Computed values

Crystal, System, Theory, Remark, EF − E_CBM [eV]
"Ge_Zn-doped Zn2SnO4 (P4122) at 3.12% Zn-site occupancy, 7.7×10²⁰ cm⁻³", "neutral dopant in a periodic supercell, site coordinated by 6 O, undoped r2SCAN lattice parameters, site symmetry 2, without SOC", LAK on r2SCAN geometries, "not checked against measurements; another form is close in energy, and other methods may prefer it; the Fermi level is uncertain", 1.362